Compound  Symmetry  Case  Method  EA [eV]
AsSeCl  C2/m  two-dimensional (2D) nanosheet, 1L  EV93  4.25